DFT results

- α-AlF3(01-12) carrying one AlF3 adspecies, ligand transfer F* + AlCl(CH3)2 → CH3* + AlFCl(CH3), which hands CH3 to the added Al atom (originally bonded to 5 F; already with 1 CH3 in place of as many F), 1.92 nm² cell: r2SCAN+rVV10 C-Al distance of the newly formed bond in the product 1.93 angstrom